Simulation summary

[r2SCAN+rVV10] monoclinic Rb3Bi2Br9 in C2: D_calc = 4.57 g/cm³, cohesive energy Ec = 2.81 eV per atom; vs measured: Rb3Bi2Br9 (phase not stated): density = 4.51 g/cm³ (single crystal)
[r2SCAN] trigonal Ni5Ga4 in P-31m: D_calc = 8.98 g/cm³, decomposition energy (negative if stable) = 45 meV/atom, cohesive energy Ec = 4.19 eV per atom, N(EF) = 0.53 per eV per atom